Calculated properties

When Ca3GeO5 (#140) is calculated with HSE06 hybrid DFT, the computed band gap is 4.41 eV.